## Sc2GaAl3P6 (P31m)
DFT (PBEsol) results
CBM effective mass: 1.20 mₑ

## GaAlAsSb (R3m)
optB88-vdW results
volume per atom: 27.5 Å³ per atom

## SnGeSi6 (P3m1)
WC results
density of states within about 0.2 eV of the Fermi energy: 0.095 states/eV per atom

## SnGeO$_{2}$ (Pc)
MACE-MPA-0 (machine-learned potential) results
remark: doubtful: it includes the strain energy of another functional's geometry
ΔH$_{f}$: -1.35 eV/atom

## CdAs$_{2}$ (cadmium diarsenide) (I4$_{1}$22), -0.75% uniaxial strain along [110]
DFT (r2SCAN) results
strain energy: 0.302 meV atom⁻¹
stress along the uniaxial loading direction (positive for tension): -0.511 GPa

## lead silver selenide PbAg$_{2}$Se$_{2}$ (P$\bar{3}$m1)
DFT (r2SCAN) results
remark: doubtful
hole effective mass m$_{h}$* harmonically averaged over directions: 0.767 mₑ

## BeCd$_{2}$S$_{2}$Se (Imm2)
hybrid DFT (HSE06) results
calculated lowest direct bandgap: 2.291 eV

## AlSiP (P3m1), -1.5% biaxial strain in the (0001) plane
PET-MAD-S 1.6+D3(BJ) (machine-learned potential) results
average κ$_{L}$ at 300 K: 97.68 W/m-K
lattice thermal conductivity κ$_{⊥}$ (normal to c) at 300 K: 101.1 W/m-K
κ$_{L}$,c(300 K): 90.75 W/m-K
lattice thermal conductivity (κ$_{xx}$ + κ$_{yy}$ + κ$_{zz}$)/3 at 300 K with one isotope per element: 99.15 W/m-K

## Rh-Cu-Ni-Al compound Rh$_{6}$CuNiAl$_{4}$ (I4/mmm), -2.25% biaxial strain in the (100) plane
AM05 results
density of states within about 0.4 eV of the Fermi energy: 0.720 states/eV per atom
spin polarization near the Fermi level: -25.84 %
maximum spin magnetic moment on a single atom: 0.818 μB

## Hf$_{4}$C$_{3}$N (Pm$\bar{3}$m)
DFT-LDA results
volume per atom: 11.8 Å³ per atom

## magnesium mercury oxide MgHgO$_{2}$ (C2/c)
AM05 results
CBM effective mass: 0.43 mₑ

## Pt-Au compound Pt$_{5}$Au (P2/m)
PET-OMat-S (machine-learned potential) results
volume per atom: 15.9 Å³ per atom

## calcium iridium indium nitride Ca$_{2}$IrInN (P4/mmm)
mBEEF results
volume per atom: 20.4 Å³ per atom

## Sc-Ti-In compound Sc$_{3}$TiIn$_{4}$ (I4/mmm)
DFT (r2SCAN) results
lowest q = 0 optical phonon frequency ν$_{opt}$ (minus sign if imaginary): 79.07 cm⁻¹

## InGaSSe (Cm), -0.75% biaxial strain in the (001) plane
DFT-LDA results
calculated lowest direct bandgap: 1.535 eV

## La-Pt-Zn compound LaPt$_{2}$Zn$_{3}$ (P6/mmm)
DFT (r2SCAN) results
out-of-plane (c-axis) ρλ product: 6.304 10⁻¹⁶ Ω m²